First-principles data

compound	symmetry	system	method	remark	substitutional energy [eV]
C11b Cr2Al	I4/mmm	iridium substitutional on aluminum, 1 in 9	DFT-PBEsol	-	0.37
L10 AuCu	-	silver substitutional on gold, 1 in 16	DFT (LDA)	doubtful: it includes the strain energy of another functional's geometry	0.24
MgCu2SiSe4	Pmn2_1	sulfur substitutional on selenium (site 1 of 3), 1 in 16	vdW-DF-cx	doubtful: it includes the strain energy of another functional's geometry	-0.68
SnWO5	C2	indium substitutional on tin, 1 in 4	DFT (r2SCAN)	-	1.84
Zr2ZnSi	C2	hafnium substitutional on zirconium (next to 3 Si and 4 Zn), 1 in 14	DFT (r2SCAN)	-	0.19
Y2PtAl6Ge4	R-3m	arsenic substitutional on germanium (7-fold site), 1 in 16	BEEF-vdW	doubtful: it includes the strain energy of another functional's geometry	-0.25
YZrHCl	R3m	Bi substituting for Y, 1 in 7	DFT (r2SCAN)	-	-1.07
Ruddlesden-Popper Ba2ZrO4	I4/mmm	sodium substitutional on barium, 1 in 10	DFT (r2SCAN)	doubtful	4.76
In2AlP3	C2221	Hg substituting for In (site 1 of 2), 1 in 8	r²SCAN+rVV10	doubtful: it includes the strain energy of another functional's geometry	1.88
SrCa2Te3	P-3m1	iodine substitutional on tellurium (next to 3 Ca and 3 Sr), 1 in 12	r²SCAN+D3(BJ)	doubtful: it includes the strain energy of another functional's geometry	0.84
In5GaAs4Sb2	P3m1	silicon substitutional on arsenic (site 1 of 4), 1 in 12	DFT-PBEsol	-	1.24
SrGa3Al4	P4/mmm	tin substitutional on aluminum, 1 in 16	MACE-MPA-0 (machine-learned potential)	-	0.46